Pd6SnBi2 (No. 8), antimony-on-tin substitution (SbSn), 1 of 4 replaced by HSE06 => density of states within about 0.4 eV of the Fermi level 0.278 states/eV per atom
Nb3Ru4Ga (No. 166), palladium-on-ruthenium substitution (PdRu) (next to 3 Ga, 5 Nb and 6 Ru), doped with 25% palladium by BLYP => density of states within about 0.4 eV of the Fermi level 0.886 states/eV per atom
RbAg3Se2 (No. 12), neutral silver on the selenium site (AgSe) (site 1 of 2), 36-atom host supercell, chemical potentials taken from the elemental phases by LDA (remark: doubtful: it includes the strain energy of another functional's geometry) => formation energy 2.02 eV
La8As5P (I-4), K substituting for La (9-fold site), 1 in 16 by PBEsol => density of states within about 0.4 eV of the Fermi level 0.769 states/eV per atom
TaPd6Al (No. 123), indium-on-palladium substitution (InPd) (next to 4 Al and 8 Pd), 1 of 24 replaced by HISS => density of states within about 0.4 eV of the Fermi level 0.332 states/eV per atom
ordered MoSe0.75Te1.25 (No. 6), antimony-on-selenium substitution (SbSe) (site 1 of 3), 1 of 6 replaced by r2SCAN+rVV10 => lattice constant a 6.025 Å, lattice constant b 3.474 Å, lattice constant c 13.69 Å, mean distance from the doped site to its 3 nearest neighbours 2.736 Å, change in volume per atom 0.345 %
Pd (Fm-3m), Re substituting for Pd, 6.25% Re by PBEsol => density of states within about 0.4 eV of the Fermi level 1.267 states/eV per atom
Ca2BiSb (No. 160), (11-20) surface plane, thickness t = 7.3 Å by HSE06 => electron affinity 3.72 eV
Y3GeTe2 (No. 164), (10-10) surface plane, thickness t = 11.0 Å by LDA => density of states within about 0.2 eV of the Fermi level 0.421 states/eV per atom
Ti2Ag (No. 139), (1 0 0) surface plane, thickness t = 7.3 Å by r2SCAN+D3(BJ) => work function 3.46 eV
Ba2Sr7 (No. 162), neutral hydrogen interstitial (H_i), 27-atom supercell by r2SCAN+D3(BJ) (remark: doubtful: the moment doesn't fit the electron count, so bands are partly filled on this k-mesh) => net spin moment of the cell 2 μB, largest spin moment on one atom 0.030 μB
Ti6NO (No. 148), neutral vacant nitrogen site (VN), 32-atom supercell by r2SCAN+rVV10 => density of states within about 0.4 eV of the Fermi level 0.660 states/eV per atom
cubic palladium diselenide, antimony-on-palladium substitution (SbPd), 1 of 8 replaced by r2SCAN => substitution energy 1.25 eV
CaGe2O5 (No. 55) by rev-vdW-DF2 => calculated widest gap near the Fermi level 3.150 eV, calculated gap between filled and empty levels 3.150 eV
Sc2AgAuSn2S8 (Imm2) by PBEsol => density 4.898 g/cm³, mean distance to the nearest neighbour 2.478 Å, lattice constant a 7.460 Å, lattice constant b 7.575 Å, lattice constant c 10.66 Å, mean distance from Ag to its 4 nearest neighbours 2.457 Å
Y6As2PTe3 (P-1) by r2SCAN+D3(BJ) => density of states within about 0.4 eV of the Fermi level 0.335 states/eV per atom